Simulation summary

formula & functional & remark & activation barrier from the adsorbed reactant [eV] \\
\hline
H-transfer step from adsorbed CH2CHCCH2O to the Ru(10-15) surface, CH2CHCCH2O* → CHCHCCH2O* + H* & rev-vdW-DF2 & this method missed its lab check & 0.24 \\
H-transfer step from adsorbed BH2 to the Mo(110) surface, BH2* → BH* + H* & r2SCAN+rVV10//rev-vdW-DF2 & the same calculation in rev-vdW-DF2 missed its lab check & 0.40 \\